Calculated properties

BaCa2Ti2H14 (space group #139) by r²SCAN => theoretical density 2.96 g cm⁻³, energy relative to competing phases -93 meV/atom, atomization energy per atom 3.12 eV per atom
Pb3TiO6 (space group #146) by r²SCAN => theoretical density 9.22 g cm⁻³, energy relative to competing phases 57 meV/atom, atomization energy per atom 4.79 eV per atom